Simulation summary

compound; symmetry; case; method; remark; surface energy [J/m²]
orthorhombic Y2Ni; #62; (0 1 0) face, non-spin-polarized; r²SCAN; -; 1.04
tetragonal Be2SnSiAs4; #82; (2 1 1) face; r²SCAN; may be polar; 0.99
tetragonal NaZn2InTe4; #121; (1 0 2) face; r²SCAN+rVV10; perhaps lowered by a distortion; 0.34
cubic CaPb3Se4; #221; (1 1 0) face; r²SCAN+rVV10; -; 0.51
Nb3Te; Pm-3n; (211) surface; r²SCAN; -; 1.76
hexagonal Hf2GaC; #194; (20-21) face; r²SCAN; -; 2.09
rhombohedral Mg3MnNi8; #160; (10-14) face; r²SCAN; -; 1.87
monoclinic As4S4; #15; (1 1 2) face; r²SCAN+rVV10; -; 0.18
roquesite (CuInS2); -; (1 1 0) face; r²SCAN+rVV10; -; 0.66
hexagonal YRh3; #194; (10-13) face; r²SCAN; -; 2.08
InAs2Se6; C2/c; (22-1) surface; r²SCAN+rVV10; -; 0.22
monoclinic NiS3O9; #9; (2 0 -1) face; r²SCAN+U; may be polar; 0.34